DFT results

Ga₂PtSc₈ in C2/m; r2SCAN; elastic tensor component C11: 89.3 GPa; elastic tensor component C12: 51.8 GPa; elastic tensor component C13: 55.0 GPa; elastic tensor component C22: 127 GPa; elastic tensor component C23: 60.4 GPa; elastic tensor component C33: 113 GPa
EuMgZn in P-62m; r2SCAN; worst-axis resistivity scaling figure of merit ρ0 × λ: 25.4 ×10⁻¹⁶ Ω m²; degree of spin polarization of the current: -31 %
PPd₅Ta in P4/mmm; r2SCAN; interband contribution to ε2 at 3 eV: 21; interband contribution to ε2 at 5 eV: 10
CoIr₂La₆Rh in R3; r2SCAN; worst-axis resistivity scaling figure of merit ρ0 × λ: 36.6 ×10⁻¹⁶ Ω m²